- a single Mo adatom on Co(0001) with Mg in a quarter of its top layer: r2SCAN+rVV10 (remark: this method missed its lab check on metal adatoms; the adatom is metastable, as it's lower once it enters or rearranges the surface; the added element's arrangement is assumed) E_ads (vs. isolated atom, negative = bound) -3.352 eV
- Sc/F co-doped Hf0.5Zr0.5O2 (antipolar o-phase, Pbca, 6.25% Sc on cation sites, 3.12% F on anion sites), cell and ions relaxed to zero stress, single Hf15Zr15Sc2O62F2 SQS cell: r2SCAN+rVV10 Sc effective coordination number 7.0, average bond length of Sc 2.152 Å, Hf effective coordination number 6.8, average bond length of Hf 2.132 Å, Zr effective coordination number 6.8, average bond length of Zr 2.147 Å
- methylated amorphous SiO2 (a model of SiOCH), with 2.8 Si-CH3 and 1.4 OH per nm², reaction [C4H11O3Si]* + Ru(tmm)(CO)3 → [C4H11O3Si]Ru(tmm)(CO)2* + CO (Ru(tmm)(CO)3 = tricarbonyl(trimethylenemethane)ruthenium) at a full inhibitor layer of butyltrihydroxysilane (bound by Si(nBu)(OH)3 → SiC4H11O3* + H*; 2.8 per nm²), 1.45 nm² cell: ωB97M-V//r2SCAN+rVV10 (remark: not checked against measurements; an unconfirmed saddle; one patch of a glass that a learned potential made; the slab may have a lower form) TS energy relative to separated reactants 1.12 eV, activation energy E_a referenced to the adsorbed state 1.79 eV
- reaction Ni(PF3)4(g) + e⁻ → Ni(PF3)3(g) + PF3⁺(g) + 2e⁻: r2SCAN-D4//ωB97X-D3(BJ) (remark: not checked against measurements) 0 K thermochemical threshold energy 12.83 eV